We ran TASK on a C vacancy with added 2 H near the interface of nitrided SiO2 on the polar faces of 4H-SiC (3.8 Å into the 4H-SiC from interface 1, the Si face, (0001), of 4H-SiC against nitrided SiO2) (remark: one site in one model; shallow levels aren't counted) and found that its stable charge with the Fermi level at the VBM of 4H-SiC is 2 e and its stable charge with the Fermi level at the CBM of 4H-SiC is -2 e.